formula, symmetry, theory, result
Ca5MgTe6, C2/m, r2SCAN+rVV10 shifted to the HSE06 gap, long-wavelength limit of the optical refractive index n_∞ 2.49; electronic dielectric constant 6.20; refractive index at a wavelength of 589 nm 2.69; Δn(λ → ∞) 0.001; birefringence at 589 nm 0.003; optical absorption edge at 1 μm⁻¹ (direct transitions only) 3.04 eV
Mn6O11F, P1, r2SCAN+U shifted to the HSE06 gap, long-wavelength limit of the optical refractive index n_∞ 2.82; electronic dielectric constant 7.97; refractive index at a wavelength of 589 nm 3.33; Δn(λ → ∞) 0.237; birefringence at 589 nm 0.673; optical absorption edge at 1 μm⁻¹ (direct transitions only) 1.81 eV
magnesium gallium bromide MgGa2Br4, "C2/m, monoclinic", r2SCAN+rVV10 shifted to the HSE06 gap, long-wavelength limit of the optical refractive index n_∞ 2.21; electronic dielectric constant 4.90; refractive index at a wavelength of 589 nm 2.35; Δn(λ → ∞) 0.232; birefringence at 589 nm 0.363; Abbe number 11
rubidium vanadium molybdenum oxide RbV2MoO8, "P-1, triclinic", r2SCAN+U shifted to the HSE06 gap, long-wavelength limit of the optical refractive index n_∞ 2.17; electronic dielectric constant 4.71; refractive index at a wavelength of 589 nm 2.20; Δn(λ → ∞) 0.165; birefringence at 589 nm 0.380; optical absorption edge at 1 μm⁻¹ (direct transitions only) 1.43 eV
RbFeOsO6, P312, r2SCAN+U shifted to the HSE06 gap, long-wavelength limit of the optical refractive index n_∞ 2.32; electronic dielectric constant 5.38; refractive index at a wavelength of 589 nm 2.76; Δn(λ → ∞) 0.282; birefringence at 589 nm 0.622; optical absorption edge at 1 μm⁻¹ (direct transitions only) 1.74 eV
BrGdSe, "Pmmn, orthorhombic", r2SCAN+rVV10 shifted to the HSE06 gap, long-wavelength limit of the optical refractive index n_∞ 2.24; electronic dielectric constant 5.02; refractive index at a wavelength of 589 nm 2.37; Δn(λ → ∞) 0.187; birefringence at 589 nm 0.260; Abbe number 12
I2S2Ti, "C2/m, monoclinic", r2SCAN shifted to the HSE06 gap+SOC, long-wavelength limit of the optical refractive index n_∞ 2.67; electronic dielectric constant 7.12; refractive index at a wavelength of 589 nm 2.77; Δn(λ → ∞) 0.245; birefringence at 589 nm 0.381; optical absorption edge at 1 μm⁻¹ (direct transitions only) 1.50 eV
C8H11NO3S2, "P-1, triclinic", r2SCAN+rVV10 shifted to the HSE06 gap, long-wavelength limit of the optical refractive index n_∞ 1.78; electronic dielectric constant 3.18; refractive index at a wavelength of 589 nm 1.84; Δn(λ → ∞) 0.340; birefringence at 589 nm 0.422; Abbe number 17